First-principles data

Q: What does PBE+U give for Sr3MnSi5O14 [P321, no. 150]?
A: The E_form is -3.24 eV atom⁻¹.

Task: estimate the GGA-PBEsol result for MnSnO3 [R3c, no. 161] (+1% equibiaxial strain in (0001)).
Answer: strain-induced change in total energy 2.173 meV/atom and mean in-plane stress (negative in compression) 2.990 GPa